Computed values

At the B1WC level, trigonal ordered Si0.5Sn0.5 [P3m1] (under biaxial strain of -1.5% in the (0001) plane) shows a computed band gap of 1.14 eV.
At the DFT-r2SCAN level, monoclinic Ta2CrSe4 [C2/m] shows a computed band gap of 0.00 eV.
At the DFT-r2SCAN level, hexagonal Ga4CoRuSc3 [P-6] (under biaxial strain of -0.8% in the (0001) plane) shows a computed band gap of 0.00 eV.
At the DFT-HSE06 level, hexagonal Co3Ti2Ge [P6_3/mmc] shows a computed band gap of 0.00 eV.